Computed values

compound; symmetry; system; functional; remark; result; lab value
Sn2GeSi2; R-3m; +1.6% biaxial strain in the (0001) plane; PBEsol; -; V/N 26.5 Å³ per atom; -
TiSi3C4; Pmm2; -0.5% biaxial strain in the (001) plane; r2SCAN; -; V/N 11.0 Å³ per atom; -
AgAlSe2; P3m1; -0.5% biaxial strain in the (0001) plane; r2SCAN; -; "E(ε) − E(0) 0.481 meV atom⁻¹; average in-plane stress (σ_xx + σ_yy)/2 (tensile > 0) -0.680 GPa"; -
InAl3As2Sb2; R3m; -; r2SCAN; -; "a-axis lattice constant 4.268 Å; unit-cell edge length c 41.78 Å; crystallographic density D_x 4.452 g cm⁻³; average nearest-neighbor distance 2.547 Å"; -
SnCGeSi5; Pmm2; -; LAK; -; DOS within ~0.4 eV of E_F 0.067 states/eV per atom; -
Cd3Se2Te; P3m1; -1.5% biaxial strain in the (0001) plane; r2SCAN; -; "E(ε) − E(0) 3.449 meV atom⁻¹; average in-plane stress (σ_xx + σ_yy)/2 (tensile > 0) -1.204 GPa"; -
Hf2ZrS6; P-31m; -; HSEsol; -; calculated band gap 1.67 eV; -
K3PSe3S; Cm; -; mBEEF; -; V/N 32.1 Å³ per atom; -
Al2AuZn3; R-3m; on the lattice of Mg2AuZn3; PBEsol; -; calculated band gap 0.00 eV; -
PtGeS2Se; C2/m; -; r2SCAN+rVV10; -; V/N 22.6 Å³ per atom; -
RuTaCN; Amm2; -; PBEsol; -; V/N 10.3 Å³ per atom; -
FrCdICl2; P4/mmm; -; PBE0; -; calculated band gap 2.49 eV; -
Sn2TaSe4Te2; C2/m; -1% biaxial strain in the (001) plane; HSE06+D3(BJ); -; V/N 25.2 Å³ per atom; -
Ti2Cu; I4/mmm; -; LDA; -; calculated band gap 0.00 eV; -
La6Te4SO; C2/m; at 8 GPa; PBEsol; without LO-TO splitting; highest phonon wavenumber at q = 0 (without LO–TO splitting) 324 cm⁻¹; -
BaSbO3; R-3; -; MACE-MPA-0 (machine-learned potential); -; V/N 16.0 Å³ per atom; -
SrMg3S4; P4/mmm; -; LDA; -; enthalpy of formation -1.66 eV per atom; -
ZrCu4Sn; F-43m; -; HSE06; -; calculated band gap 0.00 eV; -
In3GaSe2S2; Cm; -; r2SCAN+D3(BJ); -; V/N 24.7 Å³ per atom; -
Sr2AlO3H; I4mm; +3% biaxial strain in the (110) plane, other dimensions held; r2SCAN; without LO-TO splitting; highest phonon wavenumber at q = 0 (without LO–TO splitting) 883 cm⁻¹; -
La2CuO2; I4/mmm; on the lattice of La2ZnO2; r2SCAN; -; "average nearest-neighbor distance 2.623 Å; ⟨d⟩ from the Cu site to its 22 NNs 3.830 Å"; -
TiAuZn; P4mm; -; PET-OMat-S (machine-learned potential); -; "arithmetic mean of the Voigt and Reuss shear moduli 41.63 GPa; isotropic Young's modulus in the Voigt–Reuss–Hill (VRH) scheme 111.1 GPa; elastic constant C11 138.7 GPa; elastic constant C12 96.98 GPa; elastic constant C13 97.24 GPa; elastic constant C33 147.7 GPa"; -
ZrPb2; Cmcm; -; PBEsol; -; θ_D^el 201.5 K; -
CsTaO3; Cmmm; -; B3LYP; -; calculated band gap 3.79 eV; -
SrSc2O4; Fd-3m; -; PBEsol; -; Γ-point frequency of the computational cell's topmost phonon branch 627.0 cm⁻¹; -
Ag4Cu4Bi3Sb; P-43m; -; HSE06; -; enthalpy of formation 0.07 eV per atom; -
ZrSeTe; P-3m1; -; LDA; -; wavenumber of the lowest-lying optical phonon at the Brillouin zone centre (negative if imaginary) 26.05 cm⁻¹; -
ScCdInO4; R3m; -; PBEsol; -; V/N 13.6 Å³ per atom; -
trigonal LiNbO3; -; -1% biaxial strain in the (0001) plane; r2SCAN; -; "E(ε) − E(0) 1.550 meV atom⁻¹; average in-plane stress (σ_xx + σ_yy)/2 (tensile > 0) -2.391 GPa"; -
Mg2CdZnSeS3; Cm; -; vdW-DF3-opt1; -; V/N 23.1 Å³ per atom; -
SrSiAs2; I-42d; -; TM; -; enthalpy of formation -0.66 eV per atom; -
B3 ZnO; -; -; HSE06; -; calculated band gap 2.23 eV; band gap 3.27 eV (zinc blende)